With r2SCAN, we obtain for RhRuZrSc [P4mm, No. 99] an energy of formation of -0.88 eV per atom.